Relaxed structures from a DFT study of these cases:
- MoO2Cl2 adsorbed on a full inhibitor layer of benzenethiol (bound by PhSH → C6H5S* + ½ H2; 2.0 per nm²) on bare Mo(110)
- the reaction MoO2Cl2 → MoO2Cl* + Cl* at a full inhibitor layer of benzenethiol (bound by PhSH → C6H5S* + ½ H2; 2.0 per nm²) on bare Mo(110)
- MoO2Cl2 adsorbed on a full inhibitor layer of benzenethiol (bound by PhSH → C6H5S* + ½ H2; 2.0 per nm²), less one molecule per cell, on bare Mo(110)
- the reaction MoO2Cl2 → MoO2Cl* + Cl* at a full inhibitor layer of benzenethiol (bound by PhSH → C6H5S* + ½ H2; 2.0 per nm²), less one molecule per cell, on bare Mo(110)

They can include metastable forms and reference structures, such as a clean host or a free molecule. Learned potentials proposed many of the starting structures, and made any amorphous part.

A slab (C12Cl2H10Mo89O2S2), relaxed in r2SCAN+rVV10 with the first 44 atoms held:
117
Lattice="12.9631 0 0 -6.1003 11.8623 0 0 0 22.5" pbc="T T F"
Mo 6.482 0 6
Mo 9.15 0.539 6
Mo 11.819 1.078 6
Mo 1.525 1.618 6
Mo 4.194 2.157 6
Mo 6.863 2.696 6
Mo 9.532 3.235 6
Mo -0.762 3.774 6
Mo 1.906 4.314 6
Mo 4.575 4.853 6
Mo 7.244 5.392 6
Mo -3.05 5.931 6
Mo -0.381 6.47 6
Mo 2.288 7.01 6
Mo 4.957 7.549 6
Mo 7.625 8.088 6
Mo -2.669 8.627 6
Mo 0 9.166 6
Mo 2.669 9.706 6
Mo 5.338 10.245 6
Mo -4.957 10.784 6
Mo -2.288 11.323 6
Mo 0 0 8.223
Mo 2.669 0.539 8.223
Mo 5.338 1.078 8.223
Mo 8.007 1.618 8.223
Mo 10.676 2.157 8.223
Mo 0.381 2.696 8.223
Mo 3.05 3.235 8.223
Mo 5.719 3.774 8.223
Mo 8.388 4.314 8.223
Mo -1.906 4.853 8.223
Mo 0.763 5.392 8.223
Mo 3.431 5.931 8.223
Mo 6.1 6.47 8.223
Mo 8.769 7.01 8.223
Mo -1.525 7.549 8.223
Mo 1.144 8.088 8.223
Mo 3.813 8.627 8.223
Mo 6.482 9.166 8.223
Mo -3.813 9.706 8.223
Mo -1.144 10.245 8.223
Mo 1.525 10.784 8.223
Mo 4.194 11.323 8.223
Mo 9.501 3.235 10.404
Mo -0.386 6.477 10.424
Mo 2.266 7.02 10.439
Mo -2.673 8.631 10.438
Mo -4.953 10.779 10.412
Mo 6.511 0.006 10.461
Mo 9.154 0.549 10.482
Mo 11.838 1.071 10.467
Mo 1.511 1.613 10.484
Mo 4.202 2.136 10.453
Mo 6.854 2.687 10.465
Mo -0.778 3.784 10.456
Mo 1.895 4.329 10.463
Mo 4.57 4.84 10.47
Mo 7.238 5.4 10.469
Mo -3.039 5.928 10.469
Mo 4.921 7.529 10.46
Mo 7.611 8.101 10.466
Mo -0.001 9.169 10.471
Mo 2.672 9.709 10.45
Mo 5.353 10.232 10.459
Mo -2.291 11.32 10.474
Mo 6.481 9.176 12.545
Mo 2.617 0.456 12.611
Mo 5.323 1.084 12.637
Mo 10.698 2.202 12.591
Mo 3.074 3.191 12.606
Mo 5.715 3.788 12.595
Mo 8.369 4.246 12.646
Mo -1.934 4.875 12.561
Mo 0.803 5.364 12.62
Mo 6.098 6.433 12.642
Mo 8.77 7.019 12.642
Mo 1.183 8.142 12.577
Mo 3.817 8.557 12.605
Mo -1.11 10.26 12.609
Mo 4.195 11.164 12.571
Mo -0.013 0.047 12.689
Mo 8.107 1.654 12.75
Mo -1.5 7.569 12.671
Mo -3.818 9.726 12.691
Mo 1.481 10.753 12.661
Mo 0.383 2.818 12.755
Mo 3.394 5.933 12.791
O 12.091 1.517 13.977
S 7.669 5.806 14.516
S 3.817 1.287 14.606
C -2.111 9.164 14.63
C 3.948 4.115 14.734
C 1.891 5.535 14.732
C 3.14 2.947 14.784
C 1.703 3.036 14.751
C 1.037 4.323 14.773
C -2.658 6.759 14.768
C 8.903 7.107 14.788
C 8.485 8.49 14.809
Cl 7.75 0.422 14.925
Mo 10.038 1.381 14.891
C 3.349 5.429 14.913
C -1.667 7.791 14.864
C -3.501 9.527 14.889
H -1.374 9.936 14.912
H 5.01 4.002 14.984
H 1.169 2.165 15.122
H -2.403 5.74 15.074
H 7.462 8.696 15.124
Cl 4.704 10.934 15.087
H 1.453 6.409 15.205
H 0.126 4.392 15.362
H -0.74 7.603 15.391
H -3.733 10.454 15.398
H 3.851 6.15 15.55
O 10.032 2.734 15.898

A slab (C12Cl2H10Mo89O2S2), relaxed in r2SCAN+rVV10 with the first 44 atoms held:
117
Lattice="12.9631 0 0 -6.1003 11.8623 0 0 0 22.5" pbc="T T F"
Mo 6.482 0 6
Mo 9.15 0.539 6
Mo 11.819 1.078 6
Mo 1.525 1.618 6
Mo 4.194 2.157 6
Mo 6.863 2.696 6
Mo 9.532 3.235 6
Mo -0.762 3.774 6
Mo 1.906 4.314 6
Mo 4.575 4.853 6
Mo 7.244 5.392 6
Mo -3.05 5.931 6
Mo -0.381 6.47 6
Mo 2.288 7.01 6
Mo 4.957 7.549 6
Mo 7.625 8.088 6
Mo -2.669 8.627 6
Mo 0 9.166 6
Mo 2.669 9.706 6
Mo 5.338 10.245 6
Mo -4.957 10.784 6
Mo -2.288 11.323 6
Mo 0 0 8.223
Mo 2.669 0.539 8.223
Mo 5.338 1.078 8.223
Mo 8.007 1.618 8.223
Mo 10.676 2.157 8.223
Mo 0.381 2.696 8.223
Mo 3.05 3.235 8.223
Mo 5.719 3.774 8.223
Mo 8.388 4.314 8.223
Mo -1.906 4.853 8.223
Mo 0.763 5.392 8.223
Mo 3.431 5.931 8.223
Mo 6.1 6.47 8.223
Mo 8.769 7.01 8.223
Mo -1.525 7.549 8.223
Mo 1.144 8.088 8.223
Mo 3.813 8.627 8.223
Mo 6.482 9.166 8.223
Mo -3.813 9.706 8.223
Mo -1.144 10.245 8.223
Mo 1.525 10.784 8.223
Mo 4.194 11.323 8.223
Mo 9.518 3.22 10.447
Mo 1.908 4.333 10.442
Mo -0.382 6.474 10.43
Mo -2.674 8.632 10.439
Mo -4.953 10.789 10.411
Mo 6.499 0.004 10.466
Mo 9.153 0.551 10.499
Mo 11.818 1.069 10.46
Mo 1.527 1.618 10.463
Mo 4.211 2.138 10.453
Mo 6.856 2.7 10.46
Mo -0.767 3.787 10.469
Mo 4.574 4.852 10.457
Mo 7.251 5.401 10.462
Mo -3.028 5.924 10.47
Mo 2.27 7.019 10.462
Mo 4.928 7.544 10.453
Mo 7.619 8.1 10.465
Mo -0.003 9.159 10.464
Mo 2.669 9.708 10.454
Mo 5.349 10.24 10.462
Mo -2.285 11.324 10.471
Mo 6.512 9.155 12.548
Mo 0.018 0.045 12.647
Mo 2.574 0.491 12.611
Mo 5.285 1.116 12.646
Mo 0.415 2.736 12.567
Mo 3.085 3.278 12.622
Mo 5.737 3.819 12.584
Mo -1.898 4.825 12.586
Mo 6.113 6.459 12.635
Mo 8.799 7 12.639
Mo 1.166 8.115 12.577
Mo 3.794 8.662 12.634
Mo -1.146 10.246 12.597
Mo 1.427 10.778 12.616
Mo 4.234 11.242 12.579
Mo 8.031 1.657 12.738
Mo 10.694 2.184 12.694
Mo 8.369 4.256 12.663
Mo 0.8 5.391 12.687
Mo 3.479 5.986 12.734
Mo -1.499 7.559 12.682
Mo -3.827 9.731 12.693
O 11.463 0.66 13.953
S 7.667 5.832 14.52
S 3.622 1.503 14.573
C 1.589 3.482 14.603
C -2.105 9.176 14.642
C 3.931 4.279 14.719
C 3.004 3.192 14.772
C -2.66 6.775 14.777
C 8.902 7.13 14.79
C 8.489 8.512 14.827
Cl 7.262 0.404 14.862
Mo 9.651 0.966 14.864
H 0.905 2.658 14.865
C 1.098 4.836 14.876
C 3.474 5.652 14.912
C 2.049 5.897 14.928
C -1.664 7.801 14.874
C -3.494 9.543 14.9
H -1.369 9.946 14.925
H 4.973 4.062 14.978
Cl 3.848 10.215 14.952
H -2.411 5.756 15.082
H 7.466 8.723 15.141
H 1.728 6.859 15.316
H 0.153 4.948 15.394
H 4.124 6.351 15.424
H -0.74 7.608 15.405
H -3.727 10.482 15.384
O 9.841 2.195 16.002

A slab (C12Cl2H10Mo89O2S2), relaxed in r2SCAN+rVV10 with the first 44 atoms held:
117
Lattice="12.9631 0 0 -6.1003 11.8623 0 0 0 22.5" pbc="T T F"
Mo 6.482 0 6
Mo 9.15 0.539 6
Mo 11.819 1.078 6
Mo 1.525 1.618 6
Mo 4.194 2.157 6
Mo 6.863 2.696 6
Mo 9.532 3.235 6
Mo -0.762 3.774 6
Mo 1.906 4.314 6
Mo 4.575 4.853 6
Mo 7.244 5.392 6
Mo -3.05 5.931 6
Mo -0.381 6.47 6
Mo 2.288 7.01 6
Mo 4.957 7.549 6
Mo 7.625 8.088 6
Mo -2.669 8.627 6
Mo 0 9.166 6
Mo 2.669 9.706 6
Mo 5.338 10.245 6
Mo -4.957 10.784 6
Mo -2.288 11.323 6
Mo 0 0 8.223
Mo 2.669 0.539 8.223
Mo 5.338 1.078 8.223
Mo 8.007 1.618 8.223
Mo 10.676 2.157 8.223
Mo 0.381 2.696 8.223
Mo 3.05 3.235 8.223
Mo 5.719 3.774 8.223
Mo 8.388 4.314 8.223
Mo -1.906 4.853 8.223
Mo 0.763 5.392 8.223
Mo 3.431 5.931 8.223
Mo 6.1 6.47 8.223
Mo 8.769 7.01 8.223
Mo -1.525 7.549 8.223
Mo 1.144 8.088 8.223
Mo 3.813 8.627 8.223
Mo 6.482 9.166 8.223
Mo -3.813 9.706 8.223
Mo -1.144 10.245 8.223
Mo 1.525 10.784 8.223
Mo 4.194 11.323 8.223
Mo 6.468 0.001 10.419
Mo 9.076 0.57 10.421
Mo 11.835 1.081 10.415
Mo 4.195 2.135 10.435
Mo 1.901 4.32 10.447
Mo 4.569 4.833 10.445
Mo -0.375 6.482 10.428
Mo 4.948 7.539 10.441
Mo -2.669 8.636 10.436
Mo 5.366 10.214 10.433
Mo -4.969 10.781 10.444
Mo 1.51 1.605 10.472
Mo 6.854 2.721 10.493
Mo 9.54 3.232 10.459
Mo -0.754 3.788 10.472
Mo 7.257 5.409 10.455
Mo -3.029 5.921 10.479
Mo 2.27 7.017 10.459
Mo 7.643 8.1 10.462
Mo 0.027 9.194 10.511
Mo 2.672 9.731 10.465
Mo -2.287 11.316 10.485
Mo 4.202 11.441 12.441
Mo 2.566 0.475 12.603
Mo 7.9 1.566 12.586
Mo 10.666 2.247 12.627
Mo 0.305 2.629 12.603
Mo 3.068 3.236 12.627
Mo 5.718 3.819 12.58
Mo -1.854 4.899 12.582
Mo 6.125 6.423 12.575
Mo 8.802 7 12.642
Mo 1.202 8.075 12.583
Mo 3.873 8.529 12.642
Mo 6.466 9.22 12.633
Mo -1.093 10.279 12.612
Mo 5.324 1.092 12.655
Mo 8.383 4.297 12.729
Mo 0.823 5.358 12.699
Mo 3.464 5.931 12.718
Mo -1.493 7.556 12.674
Mo -3.823 9.703 12.697
Mo -0.013 0.04 12.752
Mo 1.547 10.791 12.932
O 5.156 8.853 14.243
S 3.62 1.493 14.546
Mo 4.023 10.447 14.525
Cl 9.046 2.578 14.568
C 1.586 3.481 14.583
S 7.631 5.905 14.559
C -2.081 9.185 14.636
C 3.94 4.264 14.699
H 0.891 2.661 14.846
C 3.003 3.183 14.765
C -2.663 6.792 14.788
C 8.905 7.167 14.798
O 2.16 10.643 14.773
C 1.109 4.837 14.873
C 3.499 5.642 14.889
C 2.071 5.895 14.899
C -1.655 7.806 14.869
C 8.51 8.554 14.868
C -3.459 9.568 14.911
H -1.326 9.949 14.898
H 4.982 4.035 14.956
H -2.416 5.774 15.097
H 7.501 8.781 15.2
H 1.76 6.86 15.291
Cl 6.233 11.494 15.252
H 0.183 4.954 15.424
H 4.157 6.344 15.389
H -0.726 7.605 15.389
H -3.684 10.523 15.368
